Simulation summary

crystal, space group, case, theory, remark, result, expt.
monoclinic Al4GeO8, C2/m, Mg_i, "r2SCAN, against HSE06's band edges", -, "E_C − E_D 1.27 eV; deepest defect energy level (above the VBM or below the CBM, whichever is closer) 1.27 eV", -
InGaN2, Pmc21, interstitial C, r2SCAN, -, ΔV_rel(C_i) 14.3 Å³; change in total magnetization of the cell upon insertion of one C atom 1.93 Bohr magnetons, -
triclinic Mn4Fe3Al2 intermetallic, P-1, -, r2SCAN, -, "highest magnetic moment on any atom 3.46 Bohr magnetons; magnetization 2.05 T; absolute spin polarisation at the Fermi level 30 %; lowest energy among non-FM spin configurations, referenced to FM 6 meV per magnetic atom", -
tetragonal WOF4, I4, -, r2SCAN+rVV10, -, magnetic moment per atom 0.00 μB/atom, -
TlLu7Y8O16(O2)8, Cm, -, HSE06, -, calculated E_g 4.01 eV, -
γ-Y2Si2O7, P21/c, -, r2SCAN, -, bulk modulus B_0 143 GPa, "bulk modulus 112 GPa (γ, ceramic)"
hexagonal ZrP, P63/mmc, (10-12) surface, r2SCAN, -, WF 3.18 eV, -
orthorhombic Sc4TeS2(001) surface, Cmcm, -, r2SCAN, -, surface energy 0.89 J m-2, -
triclinic Y11OsF36 (yttrium osmium fluoride), P1, -, r2SCAN, -, mean atomic volume 11.4 Å³/atom, -
chalcopyrite AgGaSe2, I-42d, (110) surface, r2SCAN, "on (110), C next to Ga, H to Ga and Se", "ΔE‡_diss(CH4*, r²SCAN) 1.85 eV; dissociative adsorption barrier of gas-phase CH4 (r2SCAN) 1.764 eV; TS energy for CH4 bond scission calculated with the r2SCAN meta-GGA 1.76 eV", -
monoclinic MgZn2Se3 (magnesium zinc selenide), Cc, -, DD-RSH-CAM with spin-orbit coupling, -, calculated E_g 3.38 eV, -
orthorhombic ZnHfN2 (zinc hafnium nitride), Pna21, -, r2SCAN+rVV10, -, mean atomic volume 13.3 Å³/atom, -
monoclinic Zn3SeS2, Cc, -, HSE06, -, calculated E_g (direct) 2.90 eV; calculated density 4.48 g/cc; ΔE vs. competing phases 6 meV/atom, -
anilite (Cu7S4), -, (011) slab, r2SCAN, -, WF 5.11 eV, -
monoclinic YSc3O6 (yttrium scandium oxide), P21/m, -, DD-RSH-CAM with spin-orbit coupling, -, calculated E_g 5.42 eV, -
YCu5Sn, Pnma, -, PBEsol, -, magnetic moment per atom 0.00 μB/atom, -
tetragonal Ti2NbO6 (titanium niobium oxide), P42/mnm, -, r2SCAN, -, enthalpy of formation -3.15 eV per atom, -
orthorhombic Sc2Zr3Ge4 (scandium zirconium germanide), Pnma, "(010) slab, slab: large", "BEEF-vdW, on RPBE's structures", -, adsorption energy ΔE_ads of CO calculated with the BEEF-vdW functional -1.57 eV, -
delafossite RhCuO2, R-3m, He_i, r2SCAN, in a cell of 16 atoms, interstitial helium binding energy -1.03 eV; ΔV_rel(He_i) 3.2 Å³, -
tetragonal Ca2LaN (calcium lanthanum nitride), P4/nmm, -, r2SCAN+rVV10, the magnetic order is undecided, magnetic moment per atom 0.13 μB/atom, -
orthorhombic Sc7SbS5, Cmcm, -, r2SCAN+rVV10, -, magnetic moment per atom 0.00 μB/atom, -
CaCu6As2, P4/mmm, -, r2SCAN, -, enthalpy of formation -0.28 eV per atom, -
orthorhombic Ta16Mg7AsO48(113) surface, Fmmm, -, r2SCAN, -, surface energy 1.44 J m-2, -
tetragonal Rh3Pd intermetallic, P4/mmm, (001) slab, "RPA, on RPBE's structures", -, E_ads(H) from the RPA -0.46 eV; CO adsorption energy (RPA) -1.52 eV; RPA relative adsorption energy E_ad(H) − E_ad(CO) 1.06 eV, -
orthorhombic SiNF, Pmn21, -, r2SCAN+rVV10, -, mean atomic volume 11.2 Å³/atom, -
tetragonal Pd9ZnSb2 (palladium zinc antimonide), P4/mmm, -, PBEsol, -, mean atomic volume 15.3 Å³/atom, -
Zn8WTe7O32, C2, -, r2SCANh, -, calculated E_g 2.85 eV, -
orthorhombic Ag3PS4, Pmn21, "neutral V_Ag, at the Ag-rich extreme", r2SCAN, -, formation energy E_f 0.60 eV, -
hexagonal Hf5Ge3 (hafnium germanide), P63/mcm, -, r2SCAN, -, mean atomic volume 19.0 Å³/atom, -
triclinic DyCuW2O8 (dysprosium copper tungsten oxide), P-1, -, HSE06, 4f levels left out, calculated E_g (direct) 2.54 eV; calculated band gap in the presence of spin-orbit coupling 2.30 eV, -
rhombohedral CrTa11N12 (chromium tantalum nitride), R32, -, PBEsol, -, bulk modulus B_0 353 GPa, -
monoclinic FeNbTe3 (iron niobium telluride), P21/m, (100) slab, r2SCAN+rVV10, -, WF 4.80 eV, -